{"compound": "calcium metagermanate wollastonite", "space_group": "P-1, #2", "system": "Bi on the Ca site (site 3 of 3), 1 in 6", "method": "r²SCAN", "lattice constant a [Å]": 7.286, "lattice constant b [Å]": 7.633, "lattice constant c [Å]": 8.102, "mean distance from the doped site to its 6 nearest neighbours [Å]": 2.525, "change in volume per atom [%]": 0.906}
{"compound": "ordered Rb2Se0.5Te0.5", "space_group": "R-3m, #166", "system": "(11-20) surface plane, 11.6 Å film", "method": "HSE", "ionization potential [eV]": 3.86}
{"compound": "NaBiZr2O6 (sodium bismuth zirconium oxide)", "space_group": "C2/m, #12", "system": "neutral Zr-site vacancy, 30-atom cell", "method": "HSE", "mean outward shift of the defect site's first shell of neighbours [Å]": 0.395, "largest shift of a host atom [Å]": 2.005}
{"compound": "L10 VIr", "space_group": "P4/mmm, #123", "system": "(101) surface plane, 8.7 Å film", "method": "HSE", "remark": "doubtful: it includes the strain energy of another functional's geometry", "surface energy [J/m²]": 2.36}
{"compound": "AlPS4", "space_group": "C2/m", "system": "sheet, 1 layer", "method": "r²SCAN+D4", "hole mass (harmonic mean over directions) [m_e]": 1.182}
{"compound": "Y-Hf-Ir compound YHfIr2", "space_group": "P4/mmm, #123", "system": "(110) surface plane, 4.5 Å film", "method": "r²SCAN", "mean distance to the nearest neighbour [Å]": 2.708, "distance between the film's outermost nuclei [Å]": 2.515, "shortest distance between two atoms [Å]": 2.615}
{"compound": "Au2Cu3", "space_group": "I4/mmm", "method": "PET-OMat-S (machine-learned potential)", "volume [Å³ per atom]": 14.3}
{"compound": "Pb4Cd2Sn2AsTe7", "space_group": "P1, #1", "system": "close pair", "method": "HSE", "calculated gap between filled and empty levels [eV]": 0.000}
{"compound": "CuFeCoGe2", "space_group": "Pmma", "method": "DFT-LDA", "density of states within about 0.4 eV of the Fermi level [states/eV per atom]": 0.663}
{"compound": "Ba2Cu2CoO2S2", "space_group": "I4/mmm", "system": "neutral Cu vacancy, 36-atom cell", "method": "GGA-PBEsol", "remark": "doubtful", "spin polarisation near the Fermi level [%]": -45.90}
{"compound": "SrCaNCl", "space_group": "R3m, #160", "system": "(11-20) surface plane, 11.2 Å film", "method": "HSE", "electron affinity [eV]": 1.34}
{"compound": "U-Pb compound UPb2", "space_group": "Cmmm, #65", "method": "HSE", "remark": "doubtful: it includes the strain energy of another functional's geometry", "energy of formation [eV per atom]": -0.28}
{"compound": "ordered Mg0.5Zn0.5S", "space_group": "Pmc21, #26", "method": "GGA-PBEsol", "calculated band gap [eV]": 2.63}
{"compound": "KTlCdSnTe4", "space_group": "I222", "system": "(001) surface, 12.7 Å film", "method": "HSEsol", "calculated smallest direct gap [eV]": 1.887}
{"compound": "Ba4LaO5", "space_group": "I4", "method": "vdW-DF3-opt1", "density of states within about 0.2 eV of the Fermi level [states/eV per atom]": 0.212}
{"compound": "Zr4Co24GaSi13 (zirconium cobalt gallium silicide)", "space_group": "P-6, #174", "method": "r²SCAN", "calculated gap between filled and empty levels [eV]": 0.000}
{"compound": "AgAlGeS4", "space_group": "I-4, #82", "system": "neutral Ge-site vacancy, 35-atom cell, from the pure elements", "method": "GGA-PBEsol", "defect formation energy [eV]": 2.95}
{"compound": "alpha-zinc sulfate", "system": "As on the O site (site 2 of 3), 3.12% As", "method": "r²SCAN", "calculated widest gap near the Fermi level [eV]": 1.610, "calculated gap between filled and empty levels [eV]": 1.568}
{"compound": "Ti2Rh3Cu", "space_group": "P-3m1", "system": "(10-10) surface, 3.7 Å film", "method": "rev-vdW-DF2", "work function [eV]": 4.40}
{"compound": "Ba-Pd-Cu-Ga compound BaPdCuGa2", "space_group": "P4/nmm, #129", "system": "(110) surface plane, 6.5 Å film", "method": "r²SCAN", "surface energy [J/m²]": 0.81}
{"compound": "TaMo4S10 (tantalum molybdenum sulfide)", "space_group": "Cm, #8", "system": "neutral S-site vacancy (site 7 of 10), 30-atom cell, from the pure elements", "method": "rVV10", "defect formation energy [eV]": 3.01}
{"compound": "Sc2Te3 (scandium(III) telluride)", "space_group": "Immm, #71", "system": "(010) surface plane, 11.5 Å film", "method": "HSE", "calculated band gap [eV]": 1.29}
{"compound": "Ca-Rh-Sn compound CaRhSn2", "space_group": "Cmcm, #63", "system": "(001) surface plane, 14.9 Å film", "method": "DFT-LDA", "work function [eV]": 4.02}
{"compound": "Ca-Zn-Al compound Ca6ZnAl", "space_group": "I4/mmm, #139", "system": "(100) surface plane, 7.9 Å film", "method": "r²SCAN", "remark": "doubtful", "density of states within about 0.2 eV of the Fermi level [states/eV per atom]": 0.976}